Calculated properties

Calculations on Ti(CH3CH(CH3)O)3 adsorbed on Al-terminated γ-TiAl(110) with rev-vdW-DF2 yield a shortest bond from adsorbate Ti to surface Ti of 2.80 Å, a minimum adsorbate–surface Ti–Al distance of 2.86 Å, a minimum adsorbate–surface O–Al distance of 1.90 Å, a length of the C–C bond in the adsorbed state of 1.52 Å, a longest Ti–O bond in the adsorbed species of 1.95 Å and a longest C–O bond in the adsorbed species of 1.46 Å.